Calculations on Pd2Al3Sn (Pn-3m, No. 224) with PET-OMat-S (machine-learned potential) yield a formation energy of -0.53 eV/atom.
Calculations on Rb2LuScS4 (P2/m, No. 10) with r²SCAN yield a hole mass (harmonic mean over directions) of 0.527 m_e.